rhombohedral AgCu2Al (R3m, rhombohedral) (pressurized to 6 GPa) was studied in SCAN, where its DOS within ~0.2 eV of E_F equals 0.254 states/eV per atom.

tetragonal ordered Ba0.5Sr0.5RuO3 (P4/mmm, tetragonal) was studied in LDA, where its DOS within ~0.2 eV of E_F equals 0.691 states/eV per atom and its degree of spin polarisation around E_F equals 9.74 %.

orthorhombic W2Mo (Fmmm, orthorhombic) (under uniaxial strain of +3% in the [100] direction) was studied in GGA-PBEsol, where its DOS within ~0.2 eV of E_F equals 0.539 states/eV per atom.

trigonal HfZrNbSe6 (P3m1, trigonal) (with the lattice vectors of HfZrNbS6) was studied in r²SCAN+rVV10, where its DOS within ~0.2 eV of E_F equals 0.332 states/eV per atom.

A 2D slab of NbWS4 (in-plane ε_xx = ε_yy = +1%) was studied in GGA-PBE, where its DOS within ~0.2 eV of E_F equals 0.430 states/eV per atom, its ΔE vs. the undeformed cell equals 2.723 meV atom⁻¹ and its mean normal membrane stress (tension positive) equals 1.496 N/m.

Within GGA-PBEsol, monoclinic ordered PtGe0.5Si0.5 (P2_1/m, monoclinic) is found to have a DOS within ~0.2 eV of E_F of 0.263 states/eV per atom.

Within vdW-DF-cx, tetragonal Hg2PbP2 (P-4m2, tetragonal) is found to have a DOS within ~0.2 eV of E_F of 0.467 states/eV per atom.

orthorhombic FeMnPtNi (Pmmm, orthorhombic) was studied in GGA-PBE (remark: not the ground state), where its DOS within ~0.2 eV of E_F equals 1.130 states/eV per atom, its avg. Fermi velocity v_F equals 2.854 10⁵ m/s, its degree of spin polarisation around E_F equals 25.09 % and its maximum atom-resolved spin moment equals 2.720 Bohr magnetons.

monoclinic NbW2CN2 (C2, monoclinic) (+0.75% shear, axes [100] and [010]) was studied in GGA-PBEsol, where its DOS within ~0.2 eV of E_F equals 0.299 states/eV per atom, its ΔE vs. the undeformed cell equals 0.417 meV atom⁻¹ and its shear stress component equals 1.733 GPa.

rhombohedral SnHgSeTe (R3m, rhombohedral) was studied in LDA, where its DOS within ~0.2 eV of E_F equals 0.340 states/eV per atom and its avg. Fermi velocity v_F equals 7.484 10⁵ m/s.

orthorhombic TiSi (Cmmm, orthorhombic) ((001) in-plane biaxial strain of +4.5%) was studied in r²SCAN, where its DOS within ~0.2 eV of E_F equals 0.592 states/eV per atom, its ΔE vs. the undeformed cell equals 34.11 meV atom⁻¹ and its average in-plane stress (tensile positive) equals 7.769 GPa.

Within GGA-PBEsol, SrMn2P2 (P-3m1) is found to have a DOS within ~0.2 eV of E_F of 0.684 states/eV per atom, a degree of spin polarisation around E_F of 14.42 % and a maximum atom-resolved spin moment of 1.814 Bohr magnetons.

hexagonal ZnSiN2 (P-6m2, hexagonal) (with the lattice vectors of ZnGeN2) was studied in LDA, where its DOS within ~0.2 eV of E_F equals 0.424 states/eV per atom.

Li2AuBi (F-43m) (at 5 GPa) was studied in GGA-PBE, where its DOS within ~0.2 eV of E_F equals 0.112 states/eV per atom.

Within rSCAN, hexagonal TaCo (P-6m2, hexagonal) is found to have a DOS within ~0.2 eV of E_F of 0.943 states/eV per atom, an avg. Fermi velocity v_F of 3.230 10⁵ m/s, a degree of spin polarisation around E_F of -28.16 % and a maximum atom-resolved spin moment of 1.198 Bohr magnetons.

Within GGA-PBE, trigonal Co2OTe (P3m1, trigonal) is found to have a DOS within ~0.2 eV of E_F of 0.614 states/eV per atom, an avg. Fermi velocity v_F of 2.058 10⁵ m/s, a degree of spin polarisation around E_F of -24.37 % and a maximum atom-resolved spin moment of 2.233 Bohr magnetons.

rhombohedral Nb2Si3C5 (R3m, rhombohedral) was studied in GGA-PBEsol, where its DOS within ~0.2 eV of E_F equals 0.245 states/eV per atom.

Within r²SCAN, monoclinic TiTaMo4 (P2/m, monoclinic) ((001) in-plane biaxial strain of +0.75%) is found to have a DOS within ~0.2 eV of E_F of 0.776 states/eV per atom, a ΔE vs. the undeformed cell of 1.612 meV atom⁻¹ and an average in-plane stress (tensile positive) of 2.402 GPa.

Within GGA-PBE, rhombohedral Ta2Zr2C3Si (R3m, rhombohedral) is found to have a DOS within ~0.2 eV of E_F of 0.332 states/eV per atom.

Within GGA-PBEsol, monoclinic Ag2CoSn (Pm, monoclinic) is found to have a DOS within ~0.2 eV of E_F of 0.779 states/eV per atom, a degree of spin polarisation around E_F of -54.01 % and a maximum atom-resolved spin moment of 1.392 Bohr magnetons.

Within GGA-PBE, cubic FePt (Pm-3m, cubic) (remark: not the ground state) is found to have a DOS within ~0.2 eV of E_F of 1.383 states/eV per atom, an avg. Fermi velocity v_F of 3.174 10⁵ m/s, a degree of spin polarisation around E_F of -80.52 % and a maximum atom-resolved spin moment of 3.044 Bohr magnetons. In the lab, FePt (CuAuI type, P4/mmm) shows an ordered moment of 2.8 μB (for Fe, 300 K, ordered, moment parallel to c, neutron diffraction).

β-RuNb was studied in GGA-PBEsol, where its DOS within ~0.2 eV of E_F equals 1.541 states/eV per atom and its avg. Fermi velocity v_F equals 3.438 10⁵ m/s.

Within GGA-PBE, rhombohedral TaHf2V2N5 (R3m, rhombohedral) (pressurized to 4 GPa) is found to have a DOS within ~0.2 eV of E_F of 0.618 states/eV per atom.

Within rev-vdW-DF2, trigonal NbPBr (P3m1, trigonal) is found to have a DOS within ~0.2 eV of E_F of 1.211 states/eV per atom.